Calculated properties

AlGa$_{6}$N$_{7}$ (C2/m, no. 12) / DFT-LDA (remark: doubtful: it includes the strain energy of another functional's geometry) / formation energy -0.72 eV per atom